Simulation summary

LAK on r2SCAN geometries run on am-InGaZnO4, O atom (bonded to 3 In and 1 Zn; 2.76 Å from the defect) at an O vacancy (charge 0; the missing O was bonded to 1 In and 3 Zn; nearest metals In at 1.5 Å, Zn at 2.0 Å, Zn at 2.1 Å, Zn at 2.2 Å and Ga at 3.9 Å) (remark: such values missed their lab check; a learned potential made the glass) finished: quadrupole coupling C_Q of ¹⁷O = 2.09 MHz
HSE06-D3(BJ)//r2SCAN+rVV10 run on hydroxylated α-cristobalite SiO2(101) (4.9 single silanols/nm²), reaction O-H* + MoOCl4 → O-MoCl4(OH)*, surface cell area 1.63 nm² (remark: r2SCAN+rVV10 missed its lab check on barriers; a higher saddle may lie on the way) finished: activation barrier (from the adsorbed state) = 0.72 eV, transition-state energy (relative to the separated reactants) = -0.28 eV